{"formula": "non-crystalline silicon oxycarbide containing 9 atom % C but no H (simulation cell Si42C10O64)", "case": "reaction Si-O + HF → Si-F + H-O of one molecule with one Si-O bond, for one representative 1.61 Å Si–O bond, attacked Si coordinated by 4 O, leaving O by 2 Si, Si–O–Si angle 122°", "xc": "r2SCAN+rVV10", "remark": "the glass is a bond-switching model; the attacked bond doesn't fully break", "zero-point vibrational energy (ZPVE) correction to the saddle-point energy relative to the free molecule and the gas-free glass [eV]": -0.01, "zero-point energy correction to the reaction energy (relative to the free gas and the empty glass) [eV]": 0.11}
{"formula": "clean Si(111) 2×2 surface with Si adatoms", "case": "reaction PH3(g) → PH2* + H* (dissociative adsorption; PH2 goes to the Si rest atom and H to the Si adatom) at an adatom and the nearest rest atom (bare Si and bare Si), in-plane supercell area 1.54 nm²", "xc": "r2SCAN+rVV10", "ZPE correction to the apparent activation barrier, measured from the separated reactants [eV]": 0.05, "ΔZPE of reaction (separated reactants → product) [eV]": 0.06}
{"formula": "densified form of amorphous SiO2", "case": "reaction Si-O + H2O → Si-OH + H-O of one molecule with one Si-O bond, for one representative 1.61 Å Si–O bond, attacked Si coordinated by 4 O, leaving O by 2 Si, Si–O–Si angle 143°", "xc": "r2SCAN+rVV10", "remark": "the glass is a bond-switching model", "zero-point vibrational energy (ZPVE) correction to the saddle-point energy relative to the free molecule and the gas-free glass [eV]": 0.04, "zero-point energy correction to the reaction energy (relative to the free gas and the empty glass) [eV]": 0.11}
{"formula": "low-k organosilicate glass (SiCOH) with a 2:3 CH3:Si ratio (Si27C18O45H54 supercell)", "case": "reaction Si-CH3 + HBr → Si-Br + CH4 of one molecule with one Si-CH3 bond, attack on Si bonded to 3 O and 1 C, cleaving one typical 1.85 Å bond to C that carries 3 H and 1 Si, at 108°, 112° and 113° to that bond", "xc": "r2SCAN+rVV10", "remark": "the glass is a bond-switching model; a higher saddle may lie on the way", "zero-point vibrational energy (ZPVE) correction to the saddle-point energy relative to the free molecule and the gas-free glass [eV]": 0.10}